α-cristobalite SiO2(101) with trimethylsiloxy and OH coverages of 2.4 and 2.4 nm⁻², recoil ejection of OH from the surface, 7.402 eV of recoil energy imparted along the outward normal to the entire OH moiety, attached via 1 O–Si bond with its O lying 4.38 Å beneath the topmost atom, 1.63 nm² simulation cell, 0 K, single run
functional: r2SCAN molecular dynamics
force pulling the OH back (at 87.02 fs): 0.15 eV/Å
force pulling the OH back (at 109.52 fs): 0.03 eV/Å
force pulling the OH back (at 130.52 fs): 0.02 eV/Å
force pulling the OH back (at 153.02 fs): -0.02 eV/Å
force pulling the OH back (at 175.52 fs): 0.04 eV/Å
force pulling the OH back (at 198.02 fs): 0.06 eV/Å